Calculated properties

According to r2SCAN, interstitial C at the Σ11 (113)[1-10] symmetric tilt grain boundary in fluorite CoSi2 (1.07 solute atoms per nm²) has a shortest C–Si interatomic distance of 1.88 Å, a shortest C–Co interatomic distance of 2.10 Å and an expansion normal to the boundary relative to the clean boundary of 0.06 Å.